{"compound": "fifth transition state in the aqueous cleavage of the Si-N bond of Si(OSiH3)2(NH2)-NHSiH3 (a cluster model of silicon oxynitride) by water (helped by H3PO4)", "system": "3 further explicit waters, etchant at 1 mol/L, associative path; at this point: Si-O breaks", "method": "ωB97M-V/SMD//B3LYP-D4", "Si–N(leaving group) Wiberg bond index": 0.47, "intrinsic atomic orbital partial charge on the central silicon atom [e]": 1.81, "charge of the departing N atom in the intrinsic atomic orbital basis [e]": -0.93}
{"compound": "second intermediate in the aqueous cleavage of the Si-N bond of Si(NH2)3-NHSiH3 (a cluster model of silicon nitride) by F⁻", "system": "3 further explicit waters, etchant at 1 mol/L, associative path; at this point: adduct", "method": "ωB97M-V/SMD//B3LYP-D4", "Si–N(leaving group) Wiberg bond index": 0.38, "intrinsic atomic orbital partial charge on the central silicon atom [e]": 1.76, "charge of the departing N atom in the intrinsic atomic orbital basis [e]": -0.97, "WBI(Si–F, new bond)": 0.47}
{"compound": "the intermediate in the aqueous cleavage of the Si-N bond of SiH-NH at a corner of the cage Si4(NH)6, whose other corners bear H (a cluster model of silicon nitride) by OH⁻", "system": "3 further explicit waters, etchant at 1 mol/L, associative path; at this point: adduct", "method": "ωB97M-V/SMD//B3LYP-D4", "Si–N(leaving group) Wiberg bond index": 0.54, "intrinsic atomic orbital partial charge on the central silicon atom [e]": 1.45, "charge of the departing N atom in the intrinsic atomic orbital basis [e]": -1.15, "WBI(Si–O, new bond)": 0.51}
{"compound": "second transition state in the aqueous cleavage of the Si-N bond of Si(NHSiH3)2(OH)-NHSiH3 (a cluster model of silicon nitride) by water (helped by ethylenediamine)", "system": "3 further explicit waters, etchant at 1 mol/L, associative path; at this point: H transfer", "method": "ωB97M-V/SMD//B3LYP-D4", "Si–N(leaving group) Wiberg bond index": 0.74, "intrinsic atomic orbital partial charge on the central silicon atom [e]": 1.72, "charge of the departing N atom in the intrinsic atomic orbital basis [e]": -1.17}
{"compound": "transition state in the aqueous cleavage of the Si-N bond of Si(CH3)3-NHSiH3 (a cluster model of SiCN) by HF with H3O⁺", "system": "3 further explicit waters, etchant at 1 mol/L, its parts already together, direct path with no adduct; at this point: Si-F forms, Si-N breaks and H transfer", "method": "ωB97M-V/SMD//B3LYP-D4", "Si–N(leaving group) Wiberg bond index": 0.50, "intrinsic atomic orbital partial charge on the central silicon atom [e]": 1.48, "charge of the departing N atom in the intrinsic atomic orbital basis [e]": -0.92, "Wiberg bond index of the forming Si–F bond": 0.12}
{"compound": "second intermediate (INT2) in Si-N bond cleavage by H2F3⁻(aq) in silicon nitride represented by the cluster Si(OH)3-N(SiH3)2", "system": "3 further explicit waters, etchant at 1 mol/L, associative path; at this point: adduct", "method": "ωB97M-V/SMD//B3LYP-D4", "Si–N(leaving group) Wiberg bond index": 0.31, "intrinsic atomic orbital partial charge on the central silicon atom [e]": 1.90, "charge of the departing N atom in the intrinsic atomic orbital basis [e]": -1.12, "WBI(Si–F, new bond)": 0.53}
{"compound": "fourth transition state in the aqueous cleavage of the Si-N bond of Si(SiH3)(NH2)2-NHSiH3 (a cluster model of silicon-rich nitride) by water (helped by H3PO4)", "system": "3 further explicit waters, etchant at 1 mol/L, associative path; at this point: H transfer", "method": "ωB97M-V/SMD//B3LYP-D4", "Si–N(leaving group) Wiberg bond index": 0.43, "intrinsic atomic orbital partial charge on the central silicon atom [e]": 1.36, "charge of the departing N atom in the intrinsic atomic orbital basis [e]": -0.94}
{"compound": "aqueous Si(NH2)2F-NH2", "system": "before any attack on the bond shown by the dash", "method": "ωB97M-V/SMD//B3LYP-D4", "Si–N(leaving group) Wiberg bond index": 0.83, "intrinsic atomic orbital partial charge on the central silicon atom [e]": 1.85, "charge of the departing N atom in the intrinsic atomic orbital basis [e]": -1.06, "HOMO energy [eV]": -9.662, "energy of the lowest unoccupied molecular orbital (which may be diffuse) [eV]": 0.860}
{"compound": "first transition state in the aqueous cleavage of the Si-N bond of SiF3-NHSiH3 (a cluster model of silicon nitride) by two HF", "system": "3 further explicit waters, etchant at 1 mol/L, its parts already together, associative path; at this point: Si-F forms and H transfer", "method": "ωB97M-V/SMD//B3LYP-D4", "Si–N(leaving group) Wiberg bond index": 0.85, "intrinsic atomic orbital partial charge on the central silicon atom [e]": 2.05, "charge of the departing N atom in the intrinsic atomic orbital basis [e]": -1.21, "Wiberg bond index of the forming Si–F bond": 0.09}
{"compound": "second saddle point along the path for aqueous-phase Si–N cleavage by H2PO4⁻ in a Si(OH)3–N(SiH3)2 cluster representing silicon nitride", "system": "3 further explicit waters, etchant at 1 mol/L, associative path; at this point: H transfer", "method": "ωB97M-V/SMD//B3LYP-D4", "Si–N(leaving group) Wiberg bond index": 0.55, "intrinsic atomic orbital partial charge on the central silicon atom [e]": 1.82, "charge of the departing N atom in the intrinsic atomic orbital basis [e]": -1.24}
{"compound": "fifth intermediate in the aqueous cleavage of the Si-N bond of Si(NH2)3-N(CH3)SiH3 (a cluster model of SiCN) by acid hydrolysis with H3O⁺", "system": "3 further explicit waters, etchant at 1 mol/L, associative path; at this point: adduct", "method": "ωB97M-V/SMD//B3LYP-D4", "Si–N(leaving group) Wiberg bond index": 0.48, "intrinsic atomic orbital partial charge on the central silicon atom [e]": 1.72, "charge of the departing N atom in the intrinsic atomic orbital basis [e]": -0.80}
{"compound": "third transition state of the Si-N bond rupture mechanism in the wet etching of SiCN by aqueous OH⁻ (cluster model Si(NH2)3-NHSi(CH3)3)", "system": "3 further explicit waters, etchant at 1 mol/L, associative path; at this point: Si-N breaks", "method": "ωB97M-V/SMD//B3LYP-D4", "Si–N(leaving group) Wiberg bond index": 0.21, "intrinsic atomic orbital partial charge on the central silicon atom [e]": 1.74, "charge of the departing N atom in the intrinsic atomic orbital basis [e]": -0.98}